formula & symmetry & method & mean atomic volume [A^3/atom] \\
\hline
Li$_{2}$KBP$_{2}$ & I4/mmm & DFT (PBE) & 20.7 \\